Computed values

trigonal MoSeTe (space group P3̄m1), neutral V_Se, +1.2% biaxial epitaxial strain on (0001) (ordered-phase indexing), 24-atom simulation cell, elemental phases as reference
functional: PET-OMat-S (machine-learned potential)
remark: doubtful: it includes the strain energy of another functional's geometry
formation energy: 3.1 eV

monoclinic ordered TiSi₀.₅Ge₀.₅ (space group C2/m), neutral V_Ti, supercell size: 28 atoms, reference: pure elements
functional: LDA
remark: doubtful: it includes the strain energy of another functional's geometry
formation energy: 2.2 eV

trigonal zirconium ditelluride (space group P3̄m1), neutral Zrᵢ, -0.75% biaxial (0001) strain, 27-atom supercell, Zr-rich conditions
functional: LDA
remark: doubtful: it includes the strain energy of another functional's geometry
formation energy: -1.0 eV

monoclinic hafnia, neutral V_Hf, Hf-rich environment, 24 atoms per supercell
functional: PET-OMat-S+D3(BJ) (machine-learned potential)
formation energy: 16.7 eV

Fe (space group I4/mmm), neutral N interstitial, 32-atom cell, from the pure elements
functional: PBE
formation energy: -0.1 eV

Ga2AsBi (space group C222), neutral Ga interstitial, under -1.5% of biaxial strain in the (110) plane (on the ordered crystal's own axes), 32-atom cell, from the pure elements
functional: PET-OMat-S (machine-learned potential)
formation energy: 1.1 eV

triclinic Si₆C₅Ge (space group P1), neutral Ge_C (site 1 of 5), supercell size: 24 atoms, reference: pure elements
functional: PBE
formation energy: 2.7 eV

monoclinic Be₁₂Ti (space group C2/m), neutral V_Be (10-fold site), Ti-rich environment, 26 atoms per supercell
functional: PET-OMAD-S (machine-learned potential)
formation energy: 1.4 eV